Computed values

Within RPBE//r2SCAN+rVV10, a full inhibitor layer of benzotriazole (bound by benzotriazole → C6H5N3*) on bare W(110) (1.48 nm² cell, 2.0 molecules per nm²) (remark: r2SCAN+rVV10 missed its lab check on layers' densities and losses; sensitive to the site) is found to have a mean reaction energy per molecule of -2.76 eV and a reaction energy of putting back the most weakly held molecule of -2.02 eV.
the gas-phase reaction WCp2H2 + NH3 → WCp2H(NH2) + H2 was studied in PBE0-D3(BJ), where its magnitude of the transition state's imaginary frequency equals 551 cm-1, its N-H distance in the transition state (breaking bond) equals 1.652 Å, its W-H distance in the transition state (breaking bond) equals 1.892 Å, its H-H distance in the transition state (forming bond) equals 0.869 Å and its W-N distance in the transition state (forming bond) equals 2.112 Å.
Within LAK on r2SCAN geometries, an O atom (of a hydroxyl; neighbours Ga at 2.00 Å (which has 5 O), In at 2.22 Å (6 O), In at 2.26 Å (5 O); H at 0.983 Å; 0.98 Å from the defect) at interstitial H (charge -1; as a hydroxyl; nearest metals Ga at 2.3 Å, In at 2.4 Å, Zn at 2.7 Å, In at 2.7 Å and Zn at 2.8 Å) in amorphous oxide with a metal composition of In:Ga:Zn = 2:1:2 (remark: such values missed their lab check; a learned potential made the glass; it may ionize in a larger cell; metals trap two of the electrons, and in HSE06 such forms are almost never as stable as charge +1) is found to have a quadrupole coupling C_Q of ¹⁷O of -5.48 MHz and a field-gradient asymmetry η of 0.19.
Within LAK with a full core hole on r2SCAN geometries, an O atom (neighbours Ga at 1.80 Å (which has 4 O), Zn at 1.93 Å (4 O), In at 2.09 Å (5 O)) in amorphous InGaZnO4 (defect-free, quenched sample 1, rearranged to a lower form, 1 eV broadening, energy scale calibrated to ZnO's measured peak) (remark: not checked against measurements; a learned potential made the glass) is found to have a peak cross-section of the O K-edge absorption (1st of 3 peaks) of 0.85 Mb, a peak cross-section of the O K-edge absorption (2nd of 3 peaks) of 0.97 Mb and a peak cross-section of the O K-edge absorption (3rd of 3 peaks) of 0.38 Mb.
SiH3I* ⟶ SiH2I* + H* at the Ni-terminated (100) facet of δ-phase Ni2Si (lattice constants b < a < c) was studied in rev-vdW-DF2 (remark: it probably has a faster way to split), where its Si-H distance in the transition state (breaking bond) equals 2.00 Å, its magnitude of the transition state's imaginary frequency (rigid slab) equals 351 cm-1, its net Bader charge on the adsorbate in the transition state equals 0.03 e and its zero-point correction to the forward barrier equals -0.03 eV.
Hf_Al at the (110) APB in cubic Ru-Al compound RuAl (Pm-3m) (shift vector 1/2[1-11], laterally offset from the ideal fault structure) was studied in r²SCAN (remark: not checked against measurements), where its segregation energy (on the site nearest the fault plane, negative if bound) equals -0.042 eV.
Substitutional O (O_Pt) in the off-centre configuration in orthorhombic platinum silicide (PtSi) (Pnma) was studied in LAK + defect scattering theory (remark: not checked against measurements; the crystal distorts easily, so it may depend on the cell), where its residual resistivity in the dilute limit (averaged over directions) equals 35.7 μΩ cm per at.%.
Within r2SCAN-D4//ωB97X-D3(BJ), the gas-phase dissociative ionization e⁻ + SeMe(iPr) → SeMe⁺ + iPr + 2 e⁻ (remark: not checked against measurements) is found to have a thermochemical threshold energy at 0 K of 11.09 eV.
Within ωB97M-V//ωB97X-D3(BJ), anion dissociation (InCl(NH2)2⁻ → In(NH2)2 + Cl⁻, gas phase) (remark: not checked against measurements) is found to have a dissociation energy at 0 K of 1.60 eV.
The reaction HfCl* + 3 F* → Hf vacancy + HfF3Cl(g) at a top Hf atom (originally bonded to 6 F) on a-HfF4 (surface unit cell of 1.39 nm²) was studied in rev-vdW-DF2//r2SCAN+rVV10 (remark: not checked against measurements; one site of one small amorphous model), where its desorption energy of the etch product equals 2.22 eV.
gaseous Pt(OH)2⁻ (doublet, anion of: dihydroxoplatinum) was studied in ωB97X-D3(BJ), where its zero-point energy equals 0.705 eV, its lowest harmonic wavenumber equals 144 cm-1 and its highest harmonic wavenumber equals 3830 cm-1.
gaseous Si(CH2tBu)Cl3 (name: trichloro(neopentyl)silane) was studied in ωB97M-V without VV10//ωB97X-D3(BJ) (remark: not checked against measurements), where its mean static electronic polarizability equals 18.7 Å³.
Within r²SCAN, w-AlN:Lu with Lu at 33.3% of cation sites ((0001) film, -3% biaxial strain, one Al32Lu16N48 SQS, single-domain) (remark: the same calculation in r2SCAN+rVV10 missed its lab check) is found to have a piezoelectric constant d33,f of a clamped film (along its normal) of 4.28 pm/V.
N on As's site in cubic BAs (F-43m) (charge -1, 1 unpaired electron, N relaxed off the site, no free-carrier scattering, 1e20 defects/cm³) was studied in PBEsol (partly with r2SCAN force constants) + T-matrix and Boltzmann transport (remark: the same calculation in r2SCAN missed its lab check on dopants that give free carriers; leaves out scattering by the defect's spin or reorientation; from a small supercell, whose images affect the defect strongly), where its mean phonon-defect scattering rate (1.5 THz) equals 0.57 ns⁻¹, its mean phonon-defect scattering rate (2 THz) equals 1.8 ns⁻¹, its mean phonon-defect scattering rate (3 THz) equals 11 ns⁻¹, its mean phonon-defect scattering rate (4 THz) equals 42 ns⁻¹, its mean phonon-defect scattering rate (6 THz) equals 76 ns⁻¹ and its mean phonon-defect scattering rate (8 THz) equals 70 ns⁻¹.
Within r2SCAN on HSE06 geometries, a substitutional P impurity at the O site in m-HfO2 (charge 0, spin 1/2, on the O site with 3 Hf at a mean 2.08 Å, about C1 symmetry, nucleus: O with 3 Hf at 2.06 to 2.17 Å, 2.59 Å from the atom with the most spin) (remark: this charge is never the stable one; the sign means little, as η is near 1) is found to have a quadrupole coupling eQVzz/h of ¹⁷O of 1.12 MHz.
Me2AlCl on H-terminated Si(111) (one H per top-layer Si atom) (associative (non-dissociative) adsorption at 0.87 nm⁻²) was studied in r2SCAN+rVV10 (remark: not checked against measurements; counts from the monomer, though the vapour can be largely dimers), where its adsorption energy (negative if bound) equals -0.44 eV.